Within r2SCAN, S interstitial at the 90° Shockley partial dislocation in Si [Fd-3m] (Burgers vector 1/6⟨112⟩, line along ⟨110⟩, glide plane (111), core structure: glide set, with the double-period reconstruction, one defect per 15.4 Å of line) (remark: this method missed its lab check) is found to have a binding energy to the dislocation (positive if they attract, charge 0) of 1.89 eV.